Computed values

Within DFT (PBEsol), TaVSn in Imma, #74 is found to have a Θ_D (elastic) of 327.8 K.
InRuAs in P-62m, #189 (at the lattice parameters of MgRuAs) was studied in N12-SX, where its DOS within ~0.2 eV of E_F equals 0.325 states/eV per atom.
Within DFT-LDA, In2ScAsS3 in Cm, #8 is found to have a mean atomic volume of 26.6 Å3/atom.
Within r2SCAN meta-GGA, MgCu2SiSTe3 in Cm is found to have a mean atomic volume of 25.2 Å3/atom.
Li2AlF5 in P4/mmm was studied in HSE06 hybrid DFT, where its calculated E_g equals 8.14 eV.
Within r2SCAN meta-GGA, AlB2-type VB2 is found to have a DOS within ~0.4 eV of E_F of 0.371 states/eV per atom, a directionally averaged bare plasma frequency of 6.147 eV, a free-carrier plasma energy in the ab plane of 5.784 eV, an intraband plasma energy for polarisation parallel to the c axis of 6.816 eV, an orientationally averaged ρλ figure of merit of 7.268 10⁻¹⁶ Ω m² and a basal-plane ρλ of 7.978 10⁻¹⁶ Ω m².
Within HSE06 hybrid DFT, Cu2CaGeS2Te2 in Fmm2, #42 is found to have an electron effective mass of 0.53 m0.
InGaSb2 in P-4m2 was studied in DFT (PBEsol), where its frequency of the lowest Γ-point optical mode (negative values denote imaginary frequencies) equals 34.33 1/cm.
Within r2SCAN meta-GGA, RbAuS in Cmcm (remark: without LO-TO splitting) is found to have a highest optical phonon frequency at Γ of 325 1/cm.
SrCuO2 in P4/mmm, #123 (at the lattice parameters of CaCuO2) was studied in BLYP, where its DOS within ~0.2 eV of E_F equals 0.190 states/eV per atom, its mean magnitude of the group velocity on the Fermi surface equals 6.444 10⁵ m/s and its highest spin moment of any atom equals 0.000 μ_B.
LiAlTe2 in P-3m1, #164 was studied in r2SCAN meta-GGA, where its volumetric mass density equals 4.947 g cm⁻³, its mean NN distance equals 2.855 angstrom, its unit-cell edge length a equals 4.042 angstrom, its lattice parameter c equals 6.859 angstrom and its mean distance d_avg of the 6 nearest atoms from the Te site equals 2.898 angstrom.
Within r2SCAN meta-GGA, Zr2Zn2GaAl in P-6m2 is found to have a DOS within ~0.2 eV of E_F of 0.342 states/eV per atom, a directionally averaged bare plasma frequency of 3.952 eV, a free-carrier plasma energy in the ab plane of 2.893 eV, an intraband plasma energy for polarisation parallel to the c axis of 5.488 eV, an orientationally averaged ρλ figure of merit of 18.13 10⁻¹⁶ Ω m² and a basal-plane ρλ of 29.12 10⁻¹⁶ Ω m².
HfWCu4 in F-43m, #216 was studied in HSE03 (remark: doubtful), where its mean atomic volume equals 14.1 Å3/atom.
Mg3ZnSn2O8 in R-3m was studied in PBEsol+D3 (remark: doubtful: it includes the strain energy of another functional's geometry), where its formation energy equals -2.18 eV/atom.
Within rSCAN, MgAgCu2 in I-4m2, #119 is found to have a DOS within ~0.2 eV of E_F of 0.284 states/eV per atom and a mean magnitude of the group velocity on the Fermi surface of 12.03 10⁵ m/s.
Li3ClBr2 in Imm2 was studied in PET-OMAD-S (machine-learned potential), where its mean atomic volume equals 22.9 Å3/atom.